DFT results

- PdFeZr2Sb2 [I-42d], Mössbauer signal from 57Fe nuclei: r2SCAN Fe isomer shift δ (vs. α-Fe) 0.20 mm/s, quadrupole splitting ΔEQ of Fe 0.07 mm/s, principal component of the electric field gradient at the iron site 0.44 ×10²¹ V/m², electric field gradient asymmetry η at the iron nucleus 0.00
- NiFeTa2 [Amm2], Mössbauer signal from 57Fe nuclei: r2SCAN Fe isomer shift δ (vs. α-Fe) -0.39 mm/s, quadrupole splitting ΔEQ of Fe 0.85 mm/s, principal component of the electric field gradient at the iron site 4.93 ×10²¹ V/m², electric field gradient asymmetry η at the iron nucleus 0.49